According to r2SCAN+rVV10+SOC, SnSTe (P-3m1) has a mean atomic volume of 28 Å³/atom.